Calculated properties

1. orthorhombic Ba2Pd4As2BiSb (space group Cmcm): PET-OMat-S (machine-learned potential) Voigt–Reuss–Hill shear modulus 30.63 GPa, Hill-averaged Young's modulus 79.50 GPa, maximum zone-centre vibrational frequency of the computational cell 192.7 cm-1, BaPd2AsSb–BaPd2AsBi mixing energy (I4/mmm endmembers as reference) 2.717 meV per atom, νH 0.298, polycrystalline longitudinal elastic wave velocity vl 3.613 km s⁻¹
2. TaSn3S4Se4 (space group P2/m): r2SCAN+D3(BJ) density of states within about 0.4 eV of the Fermi energy 0.163 states/eV per atom
3. RhCo2 (space group P4/nmm), (100) surface, 5.2 Å film: optPBE-vdW total magnetic moment per atom 1.39 μB per atom
4. monoclinic TaS4 (space group C2/c), I-on-S substitution (IS) (site 4 of 4), 1 in 32: PET-OMat-S+D3(BJ) (machine-learned potential) ΔE_sub -0.05 eV
5. orthorhombic RhGeTe (space group Pbca), (001) surface plane, 11.5 Å film: DFT-r2SCAN surface energy 0.73 J m-2
6. CsKS (space group P4/nmm): MVS directionally averaged hole effective mass (harmonic mean) 2.000 m_0
7. SrBiO2Br (space group P21/m), (010) surface, 6.4 Å film: DFT-HSE06 mean nearest-neighbour (NN) spacing 2.340 Å, minimum atomic pair distance r_min 2.031 Å
8. Ru3Co3Ni2Al4 (space group P2/m), (100) surface, 18.2 Å film: DFT-HSE06 (remark: doubtful: it includes the strain energy of another functional's geometry) surface energy 2.02 J m-2
9. triclinic MnYGeO5 (space group P-1): DFT-HSE06 computed largest Eg near the Fermi energy 3.260 eV, computed E_LUMO − E_HOMO 3.260 eV, maximum local spin moment 3.436 μB
10. NbW3 (space group P42/mmc): DFT-PBEsol density of states within about 0.4 eV of the Fermi energy 0.659 states/eV per atom
11. orthorhombic MoTi3C3 (space group Cmcm), S-on-C substitution (SC) (site 2 of 2), 1 in 12: DFT-HSE06 density of states within about 0.4 eV of the Fermi energy 0.268 states/eV per atom
12. tetragonal Cu2Ge (space group P4/nmm): WC density of states within about 0.2 eV of the Fermi energy 0.337 states/eV per atom